DFT results

Within HSE06+D3, Be2F3I (space group Cm) is found to have a density of 2.773 g/cm³, a mean distance to the nearest neighbour of 1.700 Å, a lattice constant a of 11.65 Å, a lattice constant b of 4.628 Å, a lattice constant c of 4.770 Å and a β of the conventional cell of 109.9 °.